At the PBEsol level, hexagonal Laves phase SmOs2 (10-10) (4.6 Å film) shows an avg. NN distance rNN of 2.657 Å, a geometric slab thickness excluding atomic radii of 3.511 Å and a shortest interatomic contact of 2.337 Å.

According to PBEsol, RhNi3 (111) (space group Pm-3m) (8.2 Å film) has an avg. NN distance rNN of 2.486 Å, a geometric slab thickness excluding atomic radii of 6.177 Å and a shortest interatomic contact of 2.478 Å.

At the r2SCAN level, the (10-10) surface of HfNiGe (space group P63mc) (10.6 Å film) shows an avg. NN distance rNN of 2.475 Å, a geometric slab thickness excluding atomic radii of 9.411 Å and a shortest interatomic contact of 2.376 Å.

At the r²SCAN+rVV10 level, a free-standing 2D crystal of PbSnSe2 (space group R3m) (3 layers) shows an avg. NN distance rNN of 2.813 Å, a separation of the outermost nuclei along the surface normal of 21.57 Å and an avg. interlayer spacing of 8.106 Å.

According to r2SCAN, Sr2Ti2Bi2OF2 (100) (space group I4/mmm) (4.1 Å film) has an avg. NN distance rNN of 2.348 Å, a geometric slab thickness excluding atomic radii of 4.726 Å and a shortest interatomic contact of 1.887 Å.

At the r2SCAN level, the (100) surface of Cd5SSe4 (space group Immm) (7.9 Å film) shows an avg. NN distance rNN of 2.630 Å, a geometric slab thickness excluding atomic radii of 6.387 Å and a shortest interatomic contact of 2.544 Å.

At the HSE06+D3 level, a free-standing 2D crystal of InGa2Te2Se (space group Cm) (1 layer) shows an avg. NN distance rNN of 2.572 Å, a separation of the outermost nuclei along the surface normal of 5.874 Å, a length of lattice vector a of 4.057 Å and a b-axis lattice constant of 23.36 Å.

According to r2SCAN, ScFeC2 (100) (space group P4/nmm) (8.3 Å film) has an avg. NN distance rNN of 1.757 Å, a geometric slab thickness excluding atomic radii of 6.834 Å and a shortest interatomic contact of 1.295 Å.

At the PBEsol level, ZrFeNiSi2 (100) (space group I-4m2) (5.6 Å film) shows an avg. NN distance rNN of 2.327 Å, a geometric slab thickness excluding atomic radii of 4.079 Å and a shortest interatomic contact of 2.185 Å.

According to r2SCAN, AgInSe2 (11-20) (space group R-3m) (3.9 Å film) has an avg. NN distance rNN of 2.478 Å, a geometric slab thickness excluding atomic radii of 3.305 Å and a shortest interatomic contact of 2.440 Å.

At the r2SCAN level, the (110) surface of Nb8In (space group I4/mmm) (13.9 Å film) shows an avg. NN distance rNN of 2.799 Å, a geometric slab thickness excluding atomic radii of 11.75 Å and a shortest interatomic contact of 2.735 Å.

According to HSE06, Rb4KF5 (110) (space group I4/m) (12.4 Å film) has an avg. NN distance rNN of 2.715 Å, a geometric slab thickness excluding atomic radii of 11.20 Å and a shortest interatomic contact of 2.624 Å.

According to r2SCAN, TaCuZn2 (110) (space group P4/mmm) (7.9 Å film) has an avg. NN distance rNN of 2.567 Å, a geometric slab thickness excluding atomic radii of 5.939 Å and a shortest interatomic contact of 2.498 Å.

At the r2SCAN level, Mo3N2 (10-11) (space group R-3m) (7.3 Å film) shows an avg. NN distance rNN of 2.101 Å, a geometric slab thickness excluding atomic radii of 5.895 Å and a shortest interatomic contact of 2.085 Å.

According to r2SCAN, the (001) surface of KAuCl4 (space group P21/c) (12.0 Å film) has an avg. NN distance rNN of 2.445 Å, a geometric slab thickness excluding atomic radii of 10.47 Å and a shortest interatomic contact of 2.294 Å.

According to r2SCAN, the (001) surface of Ti3Cr2N5 (space group Immm) (7.3 Å film) has an avg. NN distance rNN of 2.025 Å, a geometric slab thickness excluding atomic radii of 5.896 Å and a shortest interatomic contact of 1.979 Å.